Within DFT-r2SCAN, Ca3Y (Cmmm) is found to have a heat of formation of 0.1 eV/atom.
Cu8Ti3 (C2/m) was studied in DFT (LDA) (remark: doubtful: it includes the strain energy of another functional's geometry), where its heat of formation equals 0.0 eV/atom.
Ag2Au9Cu (C2/m) was studied in DFT-PBEsol, where its heat of formation equals 0.0 eV/atom.
Ag2Sb2MnTe6 (C2/m) was studied in MACE-MPA-0 (machine-learned potential), where its heat of formation equals -0.1 eV/atom.
ordered Fe2NiAl0.5Ga0.5 (P-4m2) was studied in MACE-MPA-0 (machine-learned potential), where its heat of formation equals -0.2 eV/atom.
Within DFT-PBEsol, NaSbS2 (C2/c) is found to have a heat of formation of -0.7 eV/atom.
Bi2SeSr4 (I4/mmm) was studied in TM (remark: doubtful: it includes the strain energy of another functional's geometry), where its heat of formation equals -1.1 eV/atom.
Within DFT-HSE06, Ga2Li2S6Si (Cc) is found to have a heat of formation of -1.0 eV/atom.
Within PET-MAD-S 1.6 (machine-learned potential), Hf6ZnBi2 (P-62m) is found to have a heat of formation of -0.2 eV/atom.
Within DFT-PBEsol, Co6MnSc4Ti (P-3m1) is found to have a heat of formation of -0.3 eV/atom.
FeGe2ScTa (C2/m) was studied in DFT-PBEsol, where its heat of formation equals -0.5 eV/atom.
Within PET-OMat-S (machine-learned potential), MgSSe2Zn2 (P3m1) is found to have a heat of formation of -0.7 eV/atom.